| formula | case | functional | remark | VBM depth below vacuum [eV] |
|---|---|---|---|---|
| BiSbSe₂Te | freestanding sheet, in-plane ε_xx = ε_yy = -2% | optB86b-vdW | - | 5.63 |
| Pb2Sn2I7Br | sheet, +2% biaxial strain in its plane | DFT (r2SCAN) | doubtful | 6.36 |
| InI | sheet | DFT-LDA | - | 4.82 |
| GaSe | freestanding sheet, uniaxial strain ε_xx = +1%, x ∥ shortest lattice vector | HSE06@PBE | - | 6.26 |
| BiSb₃Se₆ | freestanding sheet | HSE06@PBE | - | 5.87 |
| ZrMo₂O₈ | freestanding sheet, ΔL/L_0 = +3.2% along the in-plane direction orthogonal to a shortest lattice vector, other dimensions clamped | DFT (PBEsol) | - | 8.76 |
| Hf₃S₅Se | freestanding sheet, in-plane ε_xx = ε_yy = +0.75% | RPBE | - | 6.30 |
| ordered W₀.₅Mo₀.₅Se₂ | freestanding sheet | HSEsol | - | 5.67 |
| ordered In₀.₅Ga₀.₅S | freestanding sheet | optB88-vdW | doubtful | 6.77 |
| MoO₃ | freestanding sheet | DFT (r2SCAN) | - | 8.90 |
| GeAsSe | sheet | DFT (PBEsol) | - | 5.68 |
| CdCl2 | sheet, +3% uniaxial strain in its plane, at right angles to a shortest lattice vector | hybrid DFT (HSE06) | - | 8.82 |
| ordered SnGePI₀.₅Br₀.₅ | freestanding sheet, in-plane ε_xx = ε_yy = -1.5% | DFT (PBE) | doubtful | 5.04 |
| ordered Hg₀.₅Zn₀.₅Br₂ | freestanding sheet | DFT-LDA | - | 6.88 |
| GeBrI | freestanding sheet, in-plane ε_xx = ε_yy = +1.5% | HSE06@PBE | doubtful | 6.84 |
| In₆TeS₂Se₃ | freestanding sheet | DFT (PBE) | doubtful | 5.87 |
| ordered Sb₂S₁.₅Se₀.₅Te | freestanding sheet, uniaxial strain ε_xx = +1%, x ∥ shortest lattice vector | SCAN | doubtful | 5.33 |
| BiInS₃ | freestanding sheet | DFT-LDA | - | 6.34 |
| MoTe₂ | freestanding sheet | DFT (r2SCAN) | - | 5.06 |
| As₂S₃ | freestanding sheet, uniaxial strain of +1% in the sheet plane, transverse to the shortest primitive vector | PBE+D4 | - | 5.74 |
| ordered Hf₀.₅Ti₀.₅SSe | freestanding sheet, uniaxial strain ε_xx = +1%, x ∥ shortest lattice vector | DFT (r2SCAN) | - | 5.90 |
| SnSSe | sheet | DFT (r2SCAN) | doubtful | 6.30 |
| ordered Zr₀.₅Ti₀.₅SnS₄ | freestanding sheet, in-plane ε_xx = ε_yy = -3% | hybrid DFT (HSE06) | - | 6.80 |
| ordered HfSnTe₀.₅S₁.₅Se₂ | freestanding sheet | rSCAN | doubtful | 6.21 |